DFT results

With TASK, we obtain for YbPdAs (space group P-62m) (at 4 GPa) (remark: doubtful: the pseudopotential, basis or grid may have caused an error) a D(E) averaged from about 0.2 eV below to about 0.2 eV above E_F of 0.453 states/eV per atom.

With r2SCAN+rVV10+SOC, we obtain for C18H14O2Se2 (space group P-1) (+1.5% equibiaxial strain in (010)) a theoretical bandgap of 0.8 eV.

With PBEsol, we obtain for BaSnTi2O6 (space group Cm) (remark: doubtful: it relaxed to a cell whose proportions differ from the given one's by over 8%) a lowest q = 0 optical phonon frequency ν_opt (minus sign if imaginary) of -38.82 1/cm.

With MACE-MPA-0 (machine-learned potential), we obtain for ScAuLiAl (space group F-43m) (remark: without LO-TO splitting) a highest optical phonon frequency at Γ of 353 1/cm.

With HSE06, we obtain for HfW4Si3C8 (space group P3m1) (remark: doubtful: it includes the strain energy of another functional's geometry) a ΔH_f of 0.4 eV atom⁻¹.

With MACE-MPA-0 (machine-learned potential), we obtain for TiFePtZn (space group F-43m) a bulk modulus K of 168 GPa.

Calculations on Cs2TlBr3 (space group Immm) with PET-OMat-S (machine-learned potential) yield an atomic volume of 46 Å³/atom.

Calculations on Au4AgSb (space group Cmmm) with HISS yield a theoretical bandgap of 0.0 eV.

Calculations on Ag4Hg2Sn2SeS3Te4 (space group Cm) with PBEsol yield a smallest first-neighbour distance of silver of 2.477 Å and a longest Ag–X distance (X = first-shell neighbor) of 2.770 Å.

Calculations on Pd2BiTe (space group P-6m2) with PBEsol yield a D(E) averaged from about 0.2 eV below to about 0.2 eV above E_F of 0.512 states/eV per atom and an average band velocity magnitude at E_F of 5.968 10⁵ m/s.

With PET-OMat-S (machine-learned potential), we obtain for MnAuLi (space group I4mm) a bulk modulus K of 69 GPa.

Calculations on CoNiIn12 (space group I4/mmm) (-1.5% biaxial strain in the (110) plane) with PET-OMat-S (machine-learned potential) yield an atomic volume of 24 Å³/atom.

With r2SCAN, we obtain for NaLaTi2O6 (sodium lanthanum titanate) (space group P4/mmm) (at 5 GPa) a relative change in volume ΔV/V_0 of -2.394 %.

Calculations on Sc4InSnC2 (space group P-6m2) (using the Ti4InSnC2 cell parameters) with PET-OMAD-S (machine-learned potential) yield a bulk modulus K of 188 GPa.

With PBEsol, we obtain for Ni12SnSi3 (space group P4/mmm) a D(E) averaged from about 0.4 eV below to about 0.4 eV above E_F of 0.652 states/eV per atom, a Hill-averaged shear modulus G_H of 106.3 GPa, an isotropic Young's modulus in the Voigt–Reuss–Hill (VRH) scheme of 275.5 GPa, an elastic constant C11 of 328.0 GPa, an elastic constant C12 of 174.6 GPa and an elastic constant C13 of 173.7 GPa.

With PET-MAD-S 1.6 (machine-learned potential), we obtain for RbTlAg2Te2 (space group P-3m1) a lowest q = 0 optical phonon frequency ν_opt (minus sign if imaginary) of 39.85 1/cm.